First-principles data

At the r2SCAN+rVV10 level, Ba2AlBiAs [P21/m] (remark: metallic, and in good metals electrons carry most of the heat) shows a bulk over shear modulus of 1.94, a longitudinal sound speed of 2.85 km/s, a transverse sound speed of 1.58 km/s, a mean sound speed of 1.76 km/s, a Debye temperature of 158 K and a minimum lattice thermal conductivity of 0.31 W/(m K).